- Ge3Hf2SiN8 (C2): PET-MAD-S 1.6+D3(BJ) (machine-learned potential) formation energy from the elements -0.88 eV per atom